Computed values

CaO8P2Ti (C2/m) ((100) biaxial strain, ε = +3.6%) was studied in PBEsol, where its threshold energy for strong absorption (10 per micrometer) equals 3.049 eV, its reflectivity at 589 nm equals 13.34 %, its index of refraction n for 589 nm light equals 2.151, its k at 589 nm equals 0.000, its index of refraction n for 193 nm light equals 1.878 and its k at 193 nm equals 0.485.
ordered Cd0.75Hg0.25S (Amm2) ((010) biaxial strain, ε∥ = +1.5%, ε⊥ = 0) was studied in mBJ, where its threshold energy for strong absorption (10 per micrometer) equals 3.024 eV, its reflectivity at 589 nm equals 17.86 %, its index of refraction n for 589 nm light equals 2.461, its k at 589 nm equals 0.077, its index of refraction n for 193 nm light equals 2.032 and its k at 193 nm equals 1.093.
Cd3GeO4 (P1) was studied in HSE06, where its threshold energy for strong absorption (10 per micrometer) equals 3.232 eV, its reflectivity at 589 nm equals 15.91 %, its index of refraction n for 589 nm light equals 2.327, its k at 589 nm equals 0.001, its index of refraction n for 193 nm light equals 1.503 and its k at 193 nm equals 0.838.
ordered In0.6Al0.4As0.6Sb0.4 (Imm2) was studied in mBEEF, where its threshold energy for strong absorption (10 per micrometer) equals 1.978 eV, its reflectivity at 589 nm equals 36.86 %, its index of refraction n for 589 nm light equals 3.978, its k at 589 nm equals 0.648, its index of refraction n for 193 nm light equals 1.110 and its k at 193 nm equals 2.299.
Within r2SCAN, CaF6Si (R-3) (-2% axial strain in the [0001] direction) is found to have a threshold energy for strong absorption (10 per micrometer) of 9.927 eV, a reflectivity at 589 nm of 2.424 %, an index of refraction n for 589 nm light of 1.369, a k at 589 nm of 0.000, an index of refraction n for 193 nm light of 1.428 and a k at 193 nm of 0.000.
the magnesium carbide MgC2 (P42/mnm) was studied in HSE06, where its threshold energy for strong absorption (10 per micrometer) equals 5.830 eV, its reflectivity at 589 nm equals 11.47 %, its index of refraction n for 589 nm light equals 2.024, its k at 589 nm equals 0.000, its index of refraction n for 193 nm light equals 2.920 and its k at 193 nm equals 1.168.
Within PBEsol, ordered Cd0.625Hg0.375S (P3m1) (P3m1 ordered phase, 38% dissimilar pairs) is found to have a threshold energy for strong absorption (10 per micrometer) of 2.250 eV, a reflectivity at 589 nm of 22.97 %, an index of refraction n for 589 nm light of 2.762, a k at 589 nm of 0.437, an index of refraction n for 193 nm light of 2.559 and a k at 193 nm of 1.885.
ordered Ga0.6Al0.4P0.8Sb0.2 (R3m) ((11-20) biaxial strain, ε = -1.5%) was studied in r2SCAN, where its threshold energy for strong absorption (10 per micrometer) equals 2.667 eV, its reflectivity at 589 nm equals 31.43 %, its index of refraction n for 589 nm light equals 3.550, its k at 589 nm equals 0.072, its index of refraction n for 193 nm light equals 1.522 and its k at 193 nm equals 2.811.
Within PBEsol, Tl2ZnF4 (I4/mmm) (+2% biaxial strain in the (001) plane, other dimensions held) is found to have a threshold energy for strong absorption (10 per micrometer) of 3.888 eV, a reflectivity at 589 nm of 11.65 %, an index of refraction n for 589 nm light of 2.036, a k at 589 nm of 0.000, an index of refraction n for 193 nm light of 1.880 and a k at 193 nm of 1.103.
Within MS1, the thallium strontium fluoride TlSrF3 (Pm-3m) is found to have a threshold energy for strong absorption (10 per micrometer) of 4.974 eV, a reflectivity at 589 nm of 6.474 %, an index of refraction n for 589 nm light of 1.683, a k at 589 nm of 0.000, an index of refraction n for 193 nm light of 1.739 and a k at 193 nm of 0.877.
Within TASK, Cd5HgO6 (C2/m) (+1.6% biaxial strain in the (001) plane) (remark: doubtful: so small a gap may close between the k-points) is found to have a threshold energy for strong absorption (10 per micrometer) of 2.414 eV, a reflectivity at 589 nm of 18.64 %, an index of refraction n for 589 nm light of 2.460, a k at 589 nm of 0.350, an index of refraction n for 193 nm light of 1.901 and a k at 193 nm of 0.920.
Within HSE06+D3(BJ), 4H-S2Sn (pressure: 4 GPa) is found to have a threshold energy for strong absorption (10 per micrometer) of 3.131 eV, a reflectivity at 589 nm of 23.70 %, an index of refraction n for 589 nm light of 2.898, a k at 589 nm of 0.000, an index of refraction n for 193 nm light of 3.062 and a k at 193 nm of 1.858. In the lab, S2Sn (P-3m1) at ambient pressure shows a refractive index of 2.85 (at 589 nm, middle principal value).